{"compound": "amorphous InGaZnO4", "system": "O atom (bonded to 1 In and 2 Ga; 2.25 Å from the defect) at interstitial H (charge +1; as a hydroxyl; nearest metals Ga at 2.4 Å, Ga at 2.5 Å, Zn at 2.7 Å, Ga at 3.0 Å and Ga at 3.1 Å)", "method": "LAK on r²SCAN geometries", "remark": "such values missed their lab check; a learned potential made the glass", "quadrupole coupling C_Q of ¹⁷O [MHz]": 3.25}